- B4Al4P6SbAs [Imm2]: LDA (remark: doubtful: it includes the strain energy of another functional's geometry) formation energy referenced to the Amm2 phases of B2Al2P3As and B2Al2P3Sb 2.807 meV/atom